Zr3Mn2Zn (1 0 1) surface (#123), 12.1 Å film by GAM => magnetic moment 0.5 μB per atom